Simulation summary

thermal ALD of Rh on Rh(111) from RhH(PF3)4, then O2, then CH3OH, doses: 10 Pa for 2 s then 100 Pa for 10 s then 100 Pa for 10 s, with 5 s purges by a mean-field microkinetic model on optB88-vdW//rev-vdW-DF2 (worse than guessing on published processes) (remark: this model missed its lab check; no growth of Rh, with solid RhO2 favoured; that may be false, as this functional puts deposition too far uphill; the precursor alone deposits more if its residues can form a compound; not yet steady) → net Rh growth per cycle (300 °C) 0.047 atoms/nm²